DFT results

formula  space group  system  functional  result  measured
MnRu2Al3  #123  -  the RPA on formation and cohesion (on r2SCAN's orbitals)  atomisation energy per atom within the random phase approximation (RPA) 4.79 eV per atom  -
yttrium hafnate (Y2Hf2O7)  #40  NM calculation  r2SCAN meta-GGA  theoretical density 7.59 g/cm³; cohesion energy 7.55 eV per atom  -
NiVO4  C2/m  -  r2SCAN meta-GGA  elastic shear modulus 59 GPa; Young's modulus 156 GPa  -
Mn4OF6  #137  -  r2SCAN+U  max. atomic moment 4.18 μ_B; μ_0M_s 0.00 T; FM stabilisation energy against the most favourable competing order -25 meV per magnetic atom  -
Nb5Ni4P4  #87  -  r2SCAN meta-GGA  formation energy per atom -0.93 eV per atom  -
LiBaP  P63/mmc  -  r2SCAN meta-GGA  formation energy per atom -1.11 eV per atom  -
Ba2OBr2  #72  -  HSE06, with r2SCAN's spin-orbit correction  computed band gap E_g in the photovoltaic cell 4.51 eV  -
Gd3Os  #62  -  r2SCAN meta-GGA  formation energy per atom -0.17 eV per atom  -
cupric selenite (CuSeO3)  #2  (010) face  r2SCAN meta-GGA  specific surface energy 0.14 J/m²  -
K2MnO3  #63  -  r2SCAN+U  theoretical density 3.31 g/cm³; signed distance to the hull of all other phases (positive above) 31 meV/atom  K2MnO3 (phase not stated): density 3.071 g/cm³ (298 K)
Sc4PS3  Pm-3m  -  the RPA on formation and cohesion (on r2SCAN's orbitals)  atomisation energy per atom within the random phase approximation (RPA) 5.38 eV per atom; RPA formation energy -1.97 eV per atom  -
RbInTe  Pnma  -  r2SCAN meta-GGA  net magnetization 0.00 Bohr magnetons per atom  -